1. gas-phase dissociative ionization e⁻ + Pt(CO)2(CNMe) → Pt(CO)(CNMe) + CO⁺ + 2 e⁻, CNMe: methyl isocyanide: PBE0-D3(BJ)//ωB97X-D3(BJ) (remark: not checked against measurements) E_th (thermochemical, 0 K) 14.96 eV